Formula	Space group	Functional	Remark	Result
Sr4AsNTe	Cmcm	r²SCAN + spin-orbit coupling	The undoped crystal's own electrons and holes change the coefficient by 10 μV/K or more up to 10¹⁹ per cm³ at 900 K, and the second set's often at heavier doping and lower temperature too. Those values hang on the gap, and on giving electrons and holes the same relaxation time. r2SCAN usually makes a gap too narrow. HSE06 gives these bands a gap of 1.13 eV	intrinsic thermopower at room temperature with a scattering rate proportional to the density of states -882 μV/K
AgPdRhO4	Imma, No. 74	HSE06 + spin-orbit coupling	-	intrinsic thermopower at 600 K with a scattering rate proportional to the density of states -976 μV/K; intrinsic thermopower at 900 K with a scattering rate proportional to the density of states -639 μV/K
LaTeCl	P4/nmm, No. 129	HSE06 + spin-orbit coupling	-	intrinsic thermopower at 600 K with a scattering rate proportional to the density of states -559 μV/K; intrinsic thermopower at 900 K with a scattering rate proportional to the density of states -431 μV/K
hexagonal Ge2Sb2Te5	P-3m1	r²SCAN + spin-orbit coupling	The undoped crystal's own electrons and holes change the coefficient by 10 μV/K or more up to 10¹⁸ per cm³ at 300 K, up to 10¹⁹ at 600 K and up to 10²⁰ at 900 K, and the second set's often at heavier doping and lower temperature too. Those values hang on the gap, and on giving electrons and holes the same relaxation time. r2SCAN usually makes a gap too narrow. HSE06 gives these bands a gap of 0.25 eV	intrinsic thermopower at 900 K with a scattering rate proportional to the density of states 26 μV/K